Simulation summary

Within r2SCAN0, Al1 Br1 Cl1 I1 (#1) is found to have a calculated band-gap energy of 5.29 eV.
Pd1 Ti1 Zr1 (#129) was studied in MACE-MPA-0 (machine-learned potential), where its mean atomic volume equals 18.2 Å^3/atom.
rhombohedral Bi2Te3 (#166) (under uniaxial strain of +3% in the [11-20] direction) was studied in r2SCAN+rVV10, where its E_strained − E_unstrained equals 4.676 meV per atom and its uniaxial stress σ (positive in tension) equals 1.417 GPa.
Cd2 O3 Sr1 (#65) (in the SrCu2O3 lattice) was studied in PBEsol, where its frequency of the lowest Γ-point optical mode (negative values denote imaginary frequencies) equals -391.8 cm⁻¹.
Within PBEsol, As1 Ba2 Mg4 P2 Sb1 (#107) is found to have a mean atomic volume of 29.6 Å^3/atom.
Within r2SCAN+D3(BJ)-ATM, TaMo5 (Cmmm) (at 10 GPa) is found to have a density of states N(E) averaged over approximately EF ± 0.2 eV of 0.460 states/eV per atom.
Cd2 Mg2 Te5 Zn1 (#160) was studied in PBEsol, where its unit-cell parameter a equals 4.513 Å, its unit-cell parameter c equals 55.37 Å, its ρ_calc equals 4.981 g/cm3, its nearest-neighbor distance averaged over all atoms equals 2.742 Å, its smallest first-neighbour distance of magnesium equals 2.770 Å and its d_max from Mg to its first coordination shell equals 2.797 Å.
Within r2SCAN, Nb1 O10 P2 Sb1 (#99) (+1.6% biaxial (001) strain at constant perpendicular cell length) is found to have a frequency of the lowest Γ-point optical mode (negative values denote imaginary frequencies) of 11.21 cm⁻¹, a one-third of the trace of the high-frequency dielectric tensor of 3.748 and a polarization-averaged long-wavelength refractive index of 1.936.
Within HSE06, BaSiTeO6 (P-6c2) is found to have a calculated band-gap energy of 5.21 eV.
Within HSE06, Sr2SnF8 (C2/m) is found to have a ΔHf of -3.43 eV atom⁻¹.
Within PBEsol, Hf2 Mn1 Ti3 (#166) is found to have a density of states N(E) averaged over approximately EF ± 0.2 eV of 1.321 states/eV per atom, an isotropic shear modulus μ (Hill approximation) of 44.46 GPa, a VRH Young's modulus of 120.0 GPa, a second-order elastic constant C11 of 198.9 GPa, a second-order elastic constant C12 of 95.77 GPa and a second-order elastic constant C13 of 97.37 GPa.
Within PBEsol, Au1 In1 Ni2 (#22) is found to have a unit-cell parameter a of 5.393 Å, a lattice parameter b of 5.396 Å, a unit-cell parameter c of 7.822 Å, a ρ_calc of 12.52 g/cm3, a nearest-neighbor distance averaged over all atoms of 2.696 Å and an avg. distance from Ni to its 12 NNs of 2.720 Å.
Hf2V3Mn (R-3m) was studied in PET-OMat-S (machine-learned potential), where its isotropic shear modulus μ (Hill approximation) equals 45.02 GPa, its VRH Young's modulus equals 123.1 GPa, its second-order elastic constant C11 equals 211.1 GPa, its second-order elastic constant C12 equals 117.4 GPa, its second-order elastic constant C13 equals 122.2 GPa and its second-order elastic constant C33 equals 247.4 GPa.
Within RPA@r2SCAN, L10 VPt is found to have a ΔHf of -0.61 eV atom⁻¹.
fluorite-type NiSi2 (+1.5% isotropic strain within the (110) plane) was studied in TPSS, where its density of states N(E) averaged over approximately EF ± 0.2 eV equals 0.311 states/eV per atom, its Fermi velocity averaged over the Fermi surface equals 6.410 10⁵ m/s, its E_strained − E_unstrained equals 3.997 meV per atom and its half-trace of the in-plane stress tensor (compression negative) equals 3.334 GPa.
Within MN15-L, 1T-VSe2 is found to have a calculated band-gap energy of 0.00 eV.
C3 Ta1 V2 (#187) was studied in SevenNet-l3i5 (machine-learned potential), where its second-order elastic constant C44 equals 122.5 GPa, its νH equals 0.284, its isotropic aggregate VP equals 7.434 km s⁻¹, its S-wave velocity of the polycrystalline material equals 4.082 km s⁻¹ and its Debye temperature derived from elastic moduli equals 632.0 K.
Cs1 H4 Po4 Rb3 (#44) was studied in WC, where its density of states N(E) averaged over approximately EF ± 0.4 eV equals 0.460 states/eV per atom.
MgHg2ZnTe4 (P-4m2) (on the lattice of CdHg2ZnTe4) was studied in HSE06, where its calculated band-gap energy equals 1.08 eV.
Ba2MgS2Br2 (I4/mmm) (-2% biaxial strain in the (100) plane) was studied in r2SCAN, where its E_strained − E_unstrained equals 6.079 meV per atom and its half-trace of the in-plane stress tensor (compression negative) equals -1.725 GPa.
Within LDA, Ca1 Se5 Zn4 (#119) is found to have a ΔHf of -0.84 eV atom⁻¹.
Ni1 Sn2 (#166) (in the AuSn2 lattice) was studied in HSE06, where its frequency of the lowest Γ-point optical mode (negative values denote imaginary frequencies) equals 48.25 cm⁻¹.
Within rVV10, ordered Ta0.5Nb0.5V2 (#216) is found to have a mean atomic volume of 15.4 Å^3/atom.
Within PBEsol, zincblende BeS (+1% isotropic strain within the (111) plane) is found to have a calculated lowest direct band-gap energy E_dir of 5.419 eV.